| crystal | symmetry | system | functional | remark | result |
|---|---|---|---|---|---|
| Mo3TiSe3Te5 | P3m1, #156 | (0001) plane strained biaxially by +3%, remaining dimensions unchanged | rev-vdW-DF2 | - | average DOS within approximately ±0.4 eV of the Fermi level 0.269 states/eV per atom; avg. in-plane stress (+ = tension) 4.276 GPa |
| Nb3MoS8 | Pmm2 | +2% uniaxial strain along [001], other dimensions held | rev-vdW-DF2 | doubtful | average DOS within approximately ±0.4 eV of the Fermi level 0.575 states/eV per atom |